First-principles data

crystal  system  theory  remark  result
a-HfO2 (6.7 OH/nm²)  reaction O-H* + HfCl4 → O-HfCl3* + HCl at a full inhibitor layer of CF3C2H4SH (bound by CF3C2H4SH + OH* → C3H4SF3* + H2O; 3.3 per nm²), 1.19 nm² supercell, gas pressure 10 Pa  transition-state theory on optB88-vdW//r2SCAN+rVV10  not checked against measurements; an unconfirmed saddle; one patch of a glass that a learned potential made; the separated products may be too high; with estimated vibrations  log10 of the net turnover frequency in s⁻¹ at 150 °C, neglecting competing reactions 4.1; log10 of the net turnover frequency in s⁻¹ at 250 °C, neglecting competing reactions 4.0; log10 of the net turnover frequency in s⁻¹ at 350 °C, neglecting competing reactions 3.6
clean Cu(111)  reaction [C3H3N2]* + Ru(tmm)(CO)3 → [C3H3N2]Ru(tmm)(CO)2* + CO (Ru(tmm)(CO)3 = tricarbonyl(trimethylenemethane)ruthenium) at a full inhibitor layer of imidazole (bound by imidazole → C3H3N2* + ½ H2; 6.1 per nm²), 1.48 nm² supercell, gas pressure 10 Pa  transition-state theory on r2SCAN+rVV10  not checked against measurements; from a constrained structure, not a true saddle; the final products' energy is unknown; with estimated vibrations  log10 of the net turnover frequency in s⁻¹ at 150 °C, neglecting competing reactions -35.6; log10 of the net turnover frequency in s⁻¹ at 250 °C, neglecting competing reactions -29.0; log10 of the net turnover frequency in s⁻¹ at 350 °C, neglecting competing reactions -24.5
wurtzite CoO(0001) with 5.7 bridging OH per nm² (a model of cobalt's native oxide), carrying the product of O-H* + Mo(NtBu)2(NMe2)2 → O-Mo(NtBu)2(NMe2)* + HNMe2  reaction Mo(NtBu)2(NMe2)* + H2 → MoH(NtBu)2* + HNMe2, 1.40 nm² cell, gas at 10 Pa  transition-state theory on HSE06-D3(BJ)//r2SCAN+rVV10  not checked against measurements; the reference surface relaxed to a lower form; with estimated vibrations  log10 of the net turnover frequency in s⁻¹ at 150 °C, neglecting competing reactions -10.5; log10 of the net turnover frequency in s⁻¹ at 250 °C, neglecting competing reactions -8.0; log10 of the net turnover frequency in s⁻¹ at 350 °C, neglecting competing reactions -6.2; log10 of the net turnover frequency in s⁻¹ at 450 °C, neglecting competing reactions -5.0
Mo(110), with half a layer of O in threefold hollows (2×1)  reaction [C4H9S]* + Ru(tmm)(CO)3 → [C4H9S]Ru(tmm)(CO)2* + CO (Ru(tmm)(CO)3 = tricarbonyl(trimethylenemethane)ruthenium) at a full inhibitor layer of butanethiol (bound by BuSH → C4H9S* + ½ H2; 5.0 per nm²), less one molecule per cell,, 1.82 nm² cell, gas at 10 Pa  transition-state theory on optB88-vdW//r2SCAN+rVV10  not checked against measurements; a higher saddle may lie on the way; an unconfirmed saddle; the reference layer relaxed to a lower form; with estimated vibrations  log10 of the net turnover frequency in s⁻¹ at 150 °C, neglecting competing reactions -20.1; log10 of the net turnover frequency in s⁻¹ at 250 °C, neglecting competing reactions -16.5; log10 of the net turnover frequency in s⁻¹ at 350 °C, neglecting competing reactions -14.0
clean W(110)  reaction Mo(NMe2)4 → Mo(NMe2)3* + NMe2* (Mo(NMe2)4 = tetrakis(dimethylamido)molybdenum) at a full inhibitor layer of butanethiol (bound by BuSH → C4H9S* + ½ H2; 6.1 per nm²), 1.48 nm² supercell, gas pressure 10 Pa  transition-state theory on r2SCAN+rVV10  not checked against measurements; a surface atom is drawn up, over an unknown barrier; from a constrained structure, not a true saddle; the final products' energy is unknown; with estimated vibrations  log10 of the net turnover frequency in s⁻¹ at 150 °C, neglecting competing reactions -106.4; log10 of the net turnover frequency in s⁻¹ at 250 °C, neglecting competing reactions -87.3; log10 of the net turnover frequency in s⁻¹ at 350 °C, neglecting competing reactions -74.2
amorphous Si3N4 with surface densities of 4.3 NH2 and 4.3 NH per nm²  reaction N-H* + Cu(hfac)2 → N-Cu(hfac)* + Hhfac (Cu(hfac)2 = bis(hexafluoroacetylacetonato)copper), 2.33 nm² supercell, gas pressure 10 Pa  transition-state theory on HSE06-D3(BJ)//r2SCAN+rVV10  r2SCAN+rVV10 missed its lab check on sticking probabilities; a lower, reacted state exists; an unconfirmed saddle; its edge-sharing tetrahedra may be unusually reactive; one patch of a glass that a learned potential made; the saddle may be that of another motion; the slab has a lower form; with estimated vibrations  log10 of the net turnover frequency in s⁻¹ at 150 °C, neglecting competing reactions -5.3; log10 of the net turnover frequency in s⁻¹ at 250 °C, neglecting competing reactions -2.3; log10 of the net turnover frequency in s⁻¹ at 350 °C, neglecting competing reactions -2.2; log10 of the net turnover frequency in s⁻¹ at 450 °C, neglecting competing reactions -2.1
clean tungsten-terminated WC(0001)  reaction Hf(NMe2)4 → C8H23HfN4* + H* (by C-H scission; Hf(NMe2)4 = tetrakis(dimethylamido)hafnium) at a full inhibitor layer of (dimethylamino)trimethylsilane (bound by SiMe3(NMe2) → SiC4H12N* + CH3*; 1.1 per nm²), 0.88 nm² supercell, gas pressure 10 Pa  transition-state theory on rev-vdW-DF2//r2SCAN+rVV10  not checked against measurements; assumes that the H is carried off; from a constrained structure, not a true saddle; other bonds change too; with estimated vibrations  log10 of the net turnover frequency in s⁻¹ at 150 °C, neglecting competing reactions -2.9; log10 of the net turnover frequency in s⁻¹ at 250 °C, neglecting competing reactions -3.7; log10 of the net turnover frequency in s⁻¹ at 350 °C, neglecting competing reactions -4.2
bare C54-TiSi2(001)  reaction Hf(NMe2)4 → C8H23HfN4* + H* (by C-H scission; Hf(NMe2)4 = tetrakis(dimethylamido)hafnium) at a full inhibitor layer of butanethiol (bound by BuSH → C4H9S* + H*; 5.1 per nm²), 1.57 nm² cell, gas at 10 Pa  transition-state theory on optB88-vdW//r2SCAN+rVV10  not checked against measurements; a higher saddle may lie on the way; a product has no bond to the surface, and might desorb; an unconfirmed saddle; assumes that the H is carried off; the slab has a lower form; with estimated vibrations  log10 of the net turnover frequency in s⁻¹ at 150 °C, neglecting competing reactions -36.3; log10 of the net turnover frequency in s⁻¹ at 250 °C, neglecting competing reactions -30.8; log10 of the net turnover frequency in s⁻¹ at 350 °C, neglecting competing reactions -27.0
a-SiO2 (4.1 OH/nm²)  reaction O-[C3H9Si]* + AlHMe2 → O-AlHMe* + [C3H9Si]Me (AlHMe2 = hydridodimethylaluminium) at a full inhibitor layer of (dimethylamino)trimethylsilane (bound by SiMe3(NMe2) + H* → SiC3H9* + C2H7N; 2.8 per nm²), 1.45 nm² supercell, gas pressure 10 Pa  transition-state theory on HSE06-D3(BJ)//r2SCAN+rVV10  not checked against measurements; one patch of a glass that a learned potential made; the slab has a lower form; with estimated vibrations  log10 of the net turnover frequency in s⁻¹ at 150 °C, neglecting competing reactions -9.6; log10 of the net turnover frequency in s⁻¹ at 250 °C, neglecting competing reactions -8.2; log10 of the net turnover frequency in s⁻¹ at 350 °C, neglecting competing reactions -7.2
Si0.5Ge0.5(100)-(2×1), with one H on each dimer atom  reaction Si-H* + Hf(NEtMe)4 → Si-NEtMe* + HfH(NEtMe)3 (Hf(NEtMe)4 = tetrakis(ethylmethylamido)hafnium), 1.22 nm² cell, gas at 10 Pa  transition-state theory on ωB97M-V//r2SCAN+rVV10  r2SCAN+rVV10 missed its lab check on sticking probabilities; a lower path may exist; crowded by its periodic images; one random arrangement of the alloy; with estimated vibrations  log10 of the net turnover frequency in s⁻¹ at 150 °C, neglecting competing reactions -3.5; log10 of the net turnover frequency in s⁻¹ at 250 °C, neglecting competing reactions -3.3; log10 of the net turnover frequency in s⁻¹ at 350 °C, neglecting competing reactions -3.2; log10 of the net turnover frequency in s⁻¹ at 450 °C, neglecting competing reactions -3.1
amorphous Si2N2O substrate exposing 1.7 NH2, 3.4 OH and 3.4 NH sites per square nanometer  reaction N-H* + Hf(NMe2)4 → N-Hf(NMe2)3* + HNMe2 (Hf(NMe2)4 = tetrakis(dimethylamido)hafnium) at a full inhibitor layer of (dimethylamino)trimethylsilane (bound by SiMe3(NMe2) + H* → SiC3H9* + C2H7N; 2.5 per nm²), 1.18 nm² supercell, gas pressure 10 Pa  transition-state theory on HSE06-D3(BJ)//r2SCAN+rVV10  not checked against measurements; its edge-sharing tetrahedra may be unusually reactive; one patch of a glass that a learned potential made; the slab has a lower form; with estimated vibrations  log10 of the net turnover frequency in s⁻¹ at 150 °C, neglecting competing reactions -28.4; log10 of the net turnover frequency in s⁻¹ at 250 °C, neglecting competing reactions -24.8; log10 of the net turnover frequency in s⁻¹ at 350 °C, neglecting competing reactions -22.3
amorphous MoO3, OH coverage 4.1 nm⁻² (native MoOx model)  reaction Hf(MeCp)2Me2 → Hf(MeCp)2Me* + Me* (Hf(MeCp)2Me2 = dimethylbis(methylcyclopentadienyl)hafnium), 1.46 nm² supercell, gas pressure 10 Pa  transition-state theory on HSE06-D3(BJ)//r2SCAN+rVV10  r2SCAN+rVV10 missed its lab check on sticking probabilities; an upper limit; from a constrained structure, not a true saddle; one patch of a glass that a learned potential made; the product can fall back, so it assumes a further step that takes 1 s; with estimated vibrations  log10 of the net turnover frequency in s⁻¹ at 150 °C, neglecting competing reactions -2.8; log10 of the net turnover frequency in s⁻¹ at 250 °C, neglecting competing reactions -2.6; log10 of the net turnover frequency in s⁻¹ at 350 °C, neglecting competing reactions -2.4; log10 of the net turnover frequency in s⁻¹ at 450 °C, neglecting competing reactions -2.4
bare cubic TaN(100), distorted  reaction [C5H14NSi]* + Hf(NMe2)4 → NMe2* + [C5H14NSi]Hf(NMe2)3* (Hf(NMe2)4 = tetrakis(dimethylamido)hafnium) at a full inhibitor layer of (dimethylamino)trimethylsilane (bound by SiMe3(NMe2) → SiC5H14N* + ½ H2; 1.9 per nm²), 1.54 nm² supercell, gas pressure 10 Pa  transition-state theory on r2SCAN+rVV10  not checked against measurements; an upper limit; from a constrained structure, not a true saddle; its electronic state is in doubt; the final products' energy is unknown; the ideal slab's distortion is peculiar to this cell; the true top may be higher; with estimated vibrations  log10 of the net turnover frequency in s⁻¹ at 150 °C, neglecting competing reactions -29.1; log10 of the net turnover frequency in s⁻¹ at 250 °C, neglecting competing reactions -25.2; log10 of the net turnover frequency in s⁻¹ at 350 °C, neglecting competing reactions -22.5
clean Rh(111)  reaction MoO2Cl2 → MoO2Cl* + Cl* at a full inhibitor layer of butanethiol (bound by BuSH → C4H9S* + ½ H2; 7.0 per nm²), 0.99 nm² supercell, gas pressure 10 Pa  transition-state theory on optB88-vdW//r2SCAN+rVV10  not checked against measurements; a product has no bond to the surface, and might desorb; an inhibitor lifts off the surface, over an unknown barrier; an unconfirmed saddle; includes a rearrangement of the surface; its electronic state is in doubt; r2SCAN+rVV10's magnetism here may be an artefact; the inhibitors move aside, over an unknown barrier; the product can fall back, so it assumes a further step that takes 1 s; with estimated vibrations  log10 of the net turnover frequency in s⁻¹ at 250 °C, neglecting competing reactions -12.1; log10 of the net turnover frequency in s⁻¹ at 400 °C, neglecting competing reactions -12.3; log10 of the net turnover frequency in s⁻¹ at 550 °C, neglecting competing reactions -12.4
amorphous Al2O3 with 7.2 F per nm²  reaction Ru(tmm)(CO)3 → Ru(tmm)(CO)2* + CO (Ru(tmm)(CO)3 = tricarbonyl(trimethylenemethane)ruthenium) at a full inhibitor layer of (dimethylamino)trimethylsilane (bound by SiMe3(NMe2) → SiMe3(NMe2)*; 0.9 per nm²), 1.11 nm² cell, gas at 10 Pa  transition-state theory on r2SCAN+rVV10  not checked against measurements; one patch of a glass that a learned potential made; the slab has a lower form; with estimated vibrations  log10 of the net turnover frequency in s⁻¹ at 150 °C, neglecting competing reactions -11.7; log10 of the net turnover frequency in s⁻¹ at 250 °C, neglecting competing reactions -9.5; log10 of the net turnover frequency in s⁻¹ at 350 °C, neglecting competing reactions -7.9
clean (100)-oriented TiN surface  reaction Ru(EtCp)(NC4H4) → Ru(EtCp)* + NC4H4* (Ru(EtCp)(NC4H4) = (ethylcyclopentadienyl)(pyrrolyl)ruthenium) at a full inhibitor layer of acetylacetone (enol) (bound by Hacac → C5H7O2* + ½ H2; 3.4 per nm²), 1.78 nm² supercell, gas pressure 10 Pa  transition-state theory on r2SCAN+rVV10  not checked against measurements; a surface atom is drawn up, over an unknown barrier; from a constrained structure, not a true saddle; its electronic state is in doubt; the final products' energy is unknown; with estimated vibrations  log10 of the net turnover frequency in s⁻¹ at 150 °C, neglecting competing reactions -72.9; log10 of the net turnover frequency in s⁻¹ at 250 °C, neglecting competing reactions -59.2; log10 of the net turnover frequency in s⁻¹ at 350 °C, neglecting competing reactions -49.9
clean Pt(111)  reaction Ru(tmm)(CO)3 → C7H5O3Ru* + H* (by C-H scission; Ru(tmm)(CO)3 = tricarbonyl(trimethylenemethane)ruthenium) at a full inhibitor layer of acetic acid (bound by AcOH → C2H3O2* + ½ H2; 7.2 per nm²), 1.67 nm² supercell, gas pressure 10 Pa  transition-state theory on rev-vdW-DF2//r2SCAN+rVV10  not checked against measurements; a structure isn't fully relaxed; an inhibitor lifts off the surface, over an unknown barrier; from a constrained structure, not a true saddle; includes a rearrangement of the surface; other bonds change too; the final products' energy is unknown; the inhibitors move aside, over an unknown barrier; with estimated vibrations  log10 of the net turnover frequency in s⁻¹ at 150 °C, neglecting competing reactions -44.4; log10 of the net turnover frequency in s⁻¹ at 250 °C, neglecting competing reactions -36.3; log10 of the net turnover frequency in s⁻¹ at 350 °C, neglecting competing reactions -30.8
Si(100)-(2×1), with one H on each dimer atom  reaction Mo(NtBu)2(NMe2)2 → MoC12H30N4(H)* (in which the surface's Si-H bond parts, with what it took from the surface in brackets; Mo(NtBu)2(NMe2)2 = bis(tert-butylimido)bis(dimethylamido)molybdenum), 2.36 nm² cell, gas at 10 Pa  transition-state theory on optB88-vdW//r2SCAN+rVV10  r2SCAN+rVV10 missed its lab check on sticking probabilities; from a constrained structure, not a true saddle; other bonds change too; the product can fall back, so it assumes a further step that takes 1 s; with estimated vibrations  log10 of the net turnover frequency in s⁻¹ at 150 °C, neglecting competing reactions -8.6; log10 of the net turnover frequency in s⁻¹ at 250 °C, neglecting competing reactions -9.9; log10 of the net turnover frequency in s⁻¹ at 350 °C, neglecting competing reactions -10.8; log10 of the net turnover frequency in s⁻¹ at 450 °C, neglecting competing reactions -11.4
hydroxylated h-La2O3(0001) with 10.0 OH nm⁻²  reaction C4H9S* + H* → BuSH at a full inhibitor layer of butanethiol (bound by BuSH + OH* → C4H9S* + H2O; 5.8 per nm²), slab cell with a surface area of 1.20 nm²  transition-state theory on r2SCAN+rVV10  this method missed its lab check on layers' densities and losses; the loss may only thin the layer; the slab has a lower form; the surface has many forms, and lower ones may exist  log10 of the net turnover frequency in s⁻¹ at 150 °C, neglecting competing reactions 1.7; log10 of the net turnover frequency in s⁻¹ at 250 °C, neglecting competing reactions 4.9; log10 of the net turnover frequency in s⁻¹ at 350 °C, neglecting competing reactions 6.9; log10 of the net turnover frequency in s⁻¹ at 450 °C, neglecting competing reactions 8.0
clean Ru(0001)  reaction C2H5S* → C2H4 + SH* at a full inhibitor layer of diethyl sulfide (bound by Et2S → C2H5S* + C2H5*; 2.5 per nm²), slab cell with a surface area of 1.57 nm²  transition-state theory on optB88-vdW//r2SCAN+rVV10  r2SCAN+rVV10 missed its lab check on layers' densities and losses; the loss may only thin the layer; the reference surface relaxed to a lower form; with estimated vibrations  log10 of the net turnover frequency in s⁻¹ at 150 °C, neglecting competing reactions -2.2; log10 of the net turnover frequency in s⁻¹ at 250 °C, neglecting competing reactions 0.7; log10 of the net turnover frequency in s⁻¹ at 350 °C, neglecting competing reactions 2.7; log10 of the net turnover frequency in s⁻¹ at 450 °C, neglecting competing reactions 4.2
a-Ta2O5 (4.7 OH/nm²)  reaction SiMe3(NMe2) → SiMe3* + NMe2* (SiMe3(NMe2) = (dimethylamino)trimethylsilane), 1.27 nm² supercell, gas pressure 10 Pa  transition-state theory on optB88-vdW//r2SCAN+rVV10  r2SCAN+rVV10 missed its lab check on sticking probabilities; one patch of a glass that a learned potential made; the product can fall back, so it assumes a further step that takes 1 s; the slab has a lower form; with estimated vibrations  log10 of the net turnover frequency in s⁻¹ at 150 °C, neglecting competing reactions 1.0
bare Ir(111)  reaction MoO2Cl2 → MoO2Cl* + Cl* at a full inhibitor layer of butanethiol (bound by BuSH → C4H9S* + ½ H2; 5.7 per nm²), less one molecule per cell,, 1.59 nm² cell, gas at 10 Pa  transition-state theory on optB88-vdW//r2SCAN+rVV10  not checked against measurements; from a constrained structure, not a true saddle; the adsorbed precursor is ionized, so this holds only at about one per cell; the product can fall back, so it assumes a further step that takes 1 s; the top may be a constrained point on the way into the layer; with estimated vibrations  log10 of the net turnover frequency in s⁻¹ at 250 °C, neglecting competing reactions 1.8; log10 of the net turnover frequency in s⁻¹ at 400 °C, neglecting competing reactions -1.6; log10 of the net turnover frequency in s⁻¹ at 550 °C, neglecting competing reactions -3.8
clean Ge(100)-p(2×2) with buckled dimers  reaction Si2H6 → SiH3* + SiH3*, 1.28 nm² supercell, gas pressure 10 Pa  transition-state theory on optB88-vdW//r2SCAN+rVV10  r2SCAN+rVV10 missed its lab check on sticking probabilities; a higher saddle may lie on the way; a lower path may exist; an unconfirmed saddle; the product may have a lower form; with estimated vibrations  log10 of the net turnover frequency in s⁻¹ at 150 °C, neglecting competing reactions -4.3; log10 of the net turnover frequency in s⁻¹ at 250 °C, neglecting competing reactions -3.5; log10 of the net turnover frequency in s⁻¹ at 350 °C, neglecting competing reactions -2.9; log10 of the net turnover frequency in s⁻¹ at 450 °C, neglecting competing reactions -2.5
amorphous InGaZnO4 with 6.9 OH per nm²  reaction O-H* + Ru(EtCp)2 → O-Ru(EtCp)* + EtCpH (Ru(EtCp)2 = bis(ethylcyclopentadienyl)ruthenium) at a full inhibitor layer of aniline (bound by aniline + OH* → C6H6N* + H2O; 4.3 per nm²), less one molecule per cell,, 1.16 nm² cell, gas at 10 Pa  transition-state theory on HSE06-D3(BJ)//r2SCAN+rVV10  not checked against measurements; a spectator ligand has slipped on or left its metal; an upper limit; assumes that the by-product leaves freely; crowded by its periodic images; from a constrained structure, not a true saddle; one patch of a glass that a learned potential made; the final products' energy is unknown; the slab has a lower form; with estimated vibrations  log10 of the net turnover frequency in s⁻¹ at 150 °C, neglecting competing reactions -37.9; log10 of the net turnover frequency in s⁻¹ at 250 °C, neglecting competing reactions -30.9; log10 of the net turnover frequency in s⁻¹ at 350 °C, neglecting competing reactions -26.2
clean (110)-oriented NiAl surface  reaction HfCp(NMe2)3 → Hf(NMe2)3* + C5H5* (HfCp(NMe2)3 = (cyclopentadienyl)tris(dimethylamido)hafnium), 0.92 nm² supercell, gas pressure 10 Pa  transition-state theory on rev-vdW-DF2//r2SCAN+rVV10  this method missed its lab check on sticking probabilities; a lower path may exist; crowded by its periodic images; with estimated vibrations  log10 of the net turnover frequency in s⁻¹ at 150 °C, neglecting competing reactions -15.5; log10 of the net turnover frequency in s⁻¹ at 250 °C, neglecting competing reactions -13.7; log10 of the net turnover frequency in s⁻¹ at 350 °C, neglecting competing reactions -12.5; log10 of the net turnover frequency in s⁻¹ at 450 °C, neglecting competing reactions -12.5
disordered RuO2 layer on Ru(0001), with 3.8 OH per nm² (a model of ruthenium's native oxide)  reaction [C5H5N]* + Ru(tmm)(CO)3 → [C5H5N]Ru(tmm)(CO)2* + CO (Ru(tmm)(CO)3 = tricarbonyl(trimethylenemethane)ruthenium) at a full inhibitor layer of pyridine (bound by pyridine → pyridine*; 1.9 per nm²), less one molecule per cell,, 1.57 nm² cell, gas at 10 Pa  transition-state theory on rev-vdW-DF2//r2SCAN+rVV10  not checked against measurements; a product has no bond to the surface, and might desorb; from a constrained structure, not a true saddle; its electronic state is in doubt; one patch of a glass that a learned potential made; other bonds change too; with estimated vibrations  log10 of the net turnover frequency in s⁻¹ at 150 °C, neglecting competing reactions -23.7; log10 of the net turnover frequency in s⁻¹ at 250 °C, neglecting competing reactions -19.4; log10 of the net turnover frequency in s⁻¹ at 350 °C, neglecting competing reactions -16.5